DFT results

Crystal & Case & Functional & Remark & ²H C_Q [MHz] & Quadrupole asymmetry parameter η \\
\hline
a-InGaZnO$_{4}$ (cooling rate 270 K/ps) & H atom (of a hydroxyl; nearest O at 0.971 and 2.07 Å; its O has Zn at 2.08 Å (which has 4 O), In at 2.22 Å (6 O), In at 2.25 Å (6 O)) at interstitial H (charge +1; as a hydroxyl; nearest metals In at 2.7 Å, Zn at 2.8 Å, In at 2.8 Å, In at 3.1 Å and In at 3.1 Å) & DFT-r2SCAN & such values missed their lab check, which had only other elements; a learned potential made the glass; includes a lasting rearrangement of the glass & 0.279 & 0.01 \\